formula	symmetry	system	theory	remark	result
stannite Cu₂CdSnSe₄	-	Pd on the Cu site (Pd_Cu), substituted fraction x = 1/8	r²SCAN	doubtful	net spin magnetization integrated over the cell 0.333 μB; largest local spin magnetic moment μ_spin 0.141 μB
In₃Al₃As₅Sb	P3m1	neutral As vacancy (V_As) (site 3 of 5), 36-atom simulation cell	B3LYP	doubtful	net spin magnetization integrated over the cell 0.500 μB; largest local spin magnetic moment μ_spin 0.057 μB
GeBi₄S₇	Cm	neutral Bi vacancy (V_Bi) (site 4 of 4), 36-atom simulation cell	r2SCAN+rVV10	-	net spin magnetization integrated over the cell 1 μB; largest local spin magnetic moment μ_spin 0.196 μB
zinc-blende InP	F-43m	Ni on the In site (Ni_In), substituted fraction x = 1/16	optB88-vdW	doubtful: the moment doesn't fit the electron count, so bands are partly filled on this k-mesh	net spin magnetization integrated over the cell 1.888 μB; largest local spin magnetic moment μ_spin 0.895 μB
perovskite ZnGeO₃	Pnma	Mg on the Ge site (Mg_Ge), substituted fraction x = 1/8	r2SCAN+D3(BJ)	-	net spin magnetization integrated over the cell 2 μB; largest local spin magnetic moment μ_spin 0.171 μB
ZnCr₂GeO₆	R3	Sn on the Ge site (Sn_Ge), substituted fraction x = 1/4	r²SCAN	-	net spin magnetization integrated over the cell 24 μB; largest local spin magnetic moment μ_spin 2.601 μB
SbPbF₇	P-1	In on the Pb site (In_Pb), substituted fraction x = 1/4	LDA	-	net spin magnetization integrated over the cell 1 μB; largest local spin magnetic moment μ_spin 0.797 μB
Ca₃Co₂O₆	R-3c	Ir on the Co site (Ir_Co) (site 1 of 2), substituted fraction x = 1/8	r²SCAN	-	net spin magnetization integrated over the cell 12 μB; largest local spin magnetic moment μ_spin 2.871 μB
CdInAlSe₄	I-4	Cl on the Se site (Cl_Se), substituted fraction x = 1/20	r²SCAN	doubtful: the moment doesn't fit the electron count, so bands are partly filled on this k-mesh	net spin magnetization integrated over the cell 0.750 μB; largest local spin magnetic moment μ_spin 0.204 μB
hexagonal HgO	-	Cu on the Hg site (Cu_Hg), substituted fraction x = 1/12	LDA	-	net spin magnetization integrated over the cell 1 μB; largest local spin magnetic moment μ_spin 0.551 μB
Al₇P₅As₂	R3m	neutral Al interstitial (Alᵢ), 56-atom simulation cell	r²SCAN	doubtful: the moment doesn't fit the electron count, so bands are partly filled on this k-mesh	net spin magnetization integrated over the cell 0.736 μB; largest local spin magnetic moment μ_spin 0.040 μB
MgInBi	F-43m	neutral Mg interstitial (Mgᵢ), 24-atom simulation cell	LDA	doubtful	net spin magnetization integrated over the cell 0.000 μB
wolframite-type NiMoO₄	-	Lu on the Mo site (Lu_Mo), substituted fraction x = 1/8	optPBE-vdW	not the ground state	net spin magnetization integrated over the cell 13 μB; largest local spin magnetic moment μ_spin 1.456 μB
W3MoS5Te3	Pm	Cl substituting for S (site 4 of 5), 1 in 10	rVV10	doubtful	net spin magnetization integrated over the cell 0.371 μB; largest local spin magnetic moment μ_spin 0.112 μB
BeAgVO4	I-4, tetragonal	neutral Be on the Ag site, 35-atom cell	TASK	-	net spin magnetization integrated over the cell 1 μB; largest local spin magnetic moment μ_spin 0.306 μB
MgV₂O₂F₈	-	neutral F vacancy (Vac_F) (site 2 of 3) in a sheet, 26-atom simulation cell	SOGGA	-	net spin magnetization integrated over the cell 1 μB; largest local spin magnetic moment μ_spin 0.474 μB